DFT results

Within DFT-HSE06, BaP2Th (R-3m) is found to have an average volume per atom of 30 Å³/atom.